Computed values

At the HSE06 on r2SCAN geometries level, an O atom (bonded to 1 In, 1 Ga and 1 Zn at 1.87 to 2.09 Å) in amorphous InGaZnO4 of low density (4.75 g/cm³) (defect-free, quenched sample 2) (remark: such values missed their lab check; a learned potential made the glass) shows a quadrupole coupling C_Q of ¹⁷O of 5.25 MHz.